DFT results

According to DFT (PBE), rhombohedral barium titanate (space group No. 160) (-1.6% biaxial strain in the (10-10) plane) has a theoretical minimum vertical band gap of 2.643 eV. When unstrained BaTiO3 (P4mm) is measured, the smallest direct gap is 3.05 eV (298 K, optical absorption).